{"formula": "aluminum arsenide (AlAs)", "sg": "F4̄3m", "case": "knocked-on arsenic atom, bonded to 4 Al, 144-atom cell at 0 K, kicked along [1 0.08 0.09], 55° from pointing at a bonded neighbour, on a line that passes 1.5 Å from the Al atom 4.5 Å ahead, one trajectory after a recoil of 14.3 eV", "xc": "r²SCAN molecular dynamics", "potential energy over the perfect crystal's (at 60.81 fs) [eV]": 9.26, "potential energy over the perfect crystal's (at 92.33 fs) [eV]": 11.29, "potential energy over the perfect crystal's (at 136.15 fs) [eV]": 11.60, "potential energy over the perfect crystal's (at 204.33 fs) [eV]": 11.03, "potential energy over the perfect crystal's (at 301.72 fs) [eV]": 10.86}